Computed values

r2SCAN predicts that Pb5S4Se4Sn2Tl in P1, #1 (near pair) has a shortest distance between the two Tl atoms of 4.112 Å.